Calculated properties

Pt2CoNi (P2/m) | EAM (force field) (remark: without LO-TO splitting) | top optical phonon 254 cm⁻¹
W₂SSe₂Te (P3m1, trigonal), P3m1-type order, 10% pairs of dissimilar atoms | DFT (r2SCAN) (remark: doubtful: it includes the strain energy of another functional's geometry) | energy of formation -0.50 eV per atom
tetragonal rutile SnO₂, +2% isotropic strain within the (001) plane | GW (G0W0@PBE) | theoretical smallest direct gap 1.649 eV [experiment: unstrained SnO2 (rutile, P42/mnm): band gap = 3.7 eV (0 K)]
B2 WMo | DFT (LDA) | volume 15.2 Å³ per atom
Hf₂SnSiO₈ (I-4m2, tetragonal), +3% equibiaxial strain in (001), other strain components zero | DFT-PBE | lowest optical phonon at the zone centre (negative if imaginary) 30.03 cm⁻¹ | mean electronic relative permittivity 4.362 | long-wavelength refractive index (mean over directions) 2.089 | birefringence (extraordinary less ordinary index) 0.156
TiPtSe₂Te₂ (P-3m1, trigonal), under an applied pressure of 3 GPa | r²SCAN+rVV10 | net moment 0.05 μB per atom
HgZn₇Se₄S₄ (Pm, monoclinic), -1% isotropic strain within the (001) plane | DFT-PBE | volume 22.3 Å³ per atom
Sc₃CoB₂C₂ (Imm2, orthorhombic), -0.5% isotropic strain within the (010) plane | DFT-PBEsol | longest distance from Co to its first shell of neighbours 2.086 Å | strain normal to the (010) plane 0.469 %